Calculated properties

crystal & symmetry & case & method & result \\
\hline
orthorhombic VK2F6 & Cmcm & - & PBE+U & a 5.859 angstrom; unit cell dimension b 13.71 angstrom; unit-cell parameter c 6.960 angstrom \\
trigonal Cd2STe & P3m1 & ordered P3m1 structure with 38% unlike-atom pairs & PET-MAD-S 1.6 (machine-learned potential) & ΔE_f -0.66 eV/atom \\
orthorhombic Cu2ClI & Pmc21 & - & GFN1-xTB (tight binding) & calculated direct gap E_g,dir 2.139 eV \\
rhombohedral LuNaSe2 & R-3m & cell parameters taken from NaLuS2 & GGA-PBE & mean NN distance 2.782 angstrom; average Se-site bond length (6 nearest neighbors) 2.806 angstrom \\